## ZnAs2 (P21/c)
r2SCAN + SOC results
remark: The undoped crystal's own electrons and holes change the coefficient by 10 μV/K or more up to 10¹⁸ per cm³ at 600 K and up to 10¹⁹ at 900 K, and the second set's often at heavier doping and lower temperature too. Those values hang on the gap, and on giving electrons and holes the same relaxation time. r2SCAN usually makes a gap too narrow. HSE06 gives these bands a gap of 0.91 eV
undoped Seebeck coefficient along the best-conducting direction at 300 K: -1 uV/K

## BeZnSn2As4 (I-4), V_Zn center
HSE06 results
(2+/+) CTL above the VBM: 0.08 eV
(2+/+) CTL below the CBM: 1.07 eV

## OsCl4F2 (P-1)
r2SCAN+rVV10 results
V_zz(Os): 4.37 ×10²¹ V/m²
asymmetry parameter of the electric field gradient at Os: 0.35
absolute value of the nuclear quadrupole coupling constant of osmium: 90.8 MHz
highest NQR transition frequency for Os: 46.3 MHz

## HfV2Ni9 (P4/mmm)
r2SCAN + SOC results
magneto-crystalline anisotropy energy density K_MCA: 0.15 MJ/m³
magneto-crystalline anisotropy energy E_MCA: 0.066 meV per magnetic atom

## InAlSb2 (P-4m2), Si_Al center
DD-RSH-CAM results
(+/0) CTL below the CBM: 0.22 eV

## molybdenum disulfide (P6_3/mmc), holes in the valence band
r2SCAN + SOC results
max. power factor/τ (T = 600 K): 14 ×10¹⁰ W/(m K² s)

## Sn5TeSe4 (C2/m)
r2SCAN + SOC results
remark: The undoped crystal's own electrons and holes change the coefficient by 10 μV/K or more up to 10¹⁸ per cm³ at 300 K, up to 10¹⁹ at 600 K and up to 10²⁰ at 900 K, and the second set's often at heavier doping and lower temperature too. Those values, of which some even have their sign reversed, hang on the gap, and on giving electrons and holes the same relaxation time. r2SCAN usually makes a gap too narrow. HSE06 gives these bands a gap of 0.14 eV
Seebeck coeff. (intrinsic, 3rd most conductive direction, 600 K): -35 uV/K

## novgorodovaite (Ca2(C2O4)Cl2·2H2O), S_O center, 8j site, fractional coordinates 0.11, 0.32, 0.99, in equilibrium with the competing phases the host would decompose into
r2SCAN with HSE06 band edges results
remark: further charges may be stable
formation energy in the +2 charge state with the Fermi level at the valence band maximum: -0.03 eV

## CuGa3P2Se2 (P-4m2)
GW (G₀W₀@r2SCAN) results
computed direct gap E_g^dir: 1.62 eV
computed band gap with SOC: 1.60 eV
computed lowest direct bandgap including spin-orbit interaction: 1.60 eV

## Gd(SO4)(OH) (P2_1/c), T = 300 K
r2SCAN results
median MFP of heat-carrying phonons: 15 nm

## PtIn2 in contact with Ga2AsSb(001)
r2SCAN results
interface energy: 0.70 J m-2

## CaMg2Pd2Ge2 (R-3m)
r2SCAN results
visible light transmittance of a 10 nm film: 53 %

## Ba2CaTaO6 (C2/m)
HSE06 results
magnitude of the largest O magnetic moment within atomic spheres: 0.23 Bohr magnetons

## CsFe(SeO4)2 (P-3m1)
r2SCAN + SOC results
magneto-crystalline anisotropy energy density K_MCA: 0.029 MJ/m³
magneto-crystalline anisotropy energy E_MCA: 0.039 meV per magnetic atom

## Lu2Ir2O7 (Fd-3m)
r2SCAN results
T_Curie: 86 K
magnon energy bandwidth: 208 meV

## P-3m1 PtSe2(0001) on 4H SiC(0001)A
r2SCAN+rVV10 with HSE06 band edges results
remark: this method failed a lab check: a barrier's change between two metals on one substrate
Φ_Bn: 1.76 eV
Φ_Bp: 1.38 eV